According to CCSD(T)//ωB97X-D3(BJ), dissociative attachment of a free electron to an isolated NbCl molecule to form Nb⁻ and Cl (remark: not checked against measurements; an atom's spin-orbit lowering may be too small) has a 0 K thermochemical threshold energy of 3.66 eV.
At the DFT (r2SCAN) level, an O atom (bonded to 1 In and 2 Ga; 3.90 Å from the defect) at an O vacancy holding one H (charge -1; as H on metal; the missing O was bonded to 1 In and 3 Zn; nearest metals In at 1.6 Å, In at 1.8 Å, Zn at 2.0 Å, Zn at 3.6 Å and In at 3.9 Å) in amorphous InGaZnO$_4$ quenched at 270 K/ps (remark: not checked against measurements; a learned potential made the glass; metals trap two of the electrons, and in HSE06 such forms are almost never as stable as charge +1; includes a lasting rearrangement of the glass; without the cell's charged background, about 0.2 eV higher per unit of positive charge; with the core hole its sign may differ) shows an initial-state O 1s core-level shift (CLS) from the mean O binding energy in the defect-free film of 0.31 eV and an O 1s binding energy shift in the initial-state approximation, relative to the same atom without the defect of 0.16 eV.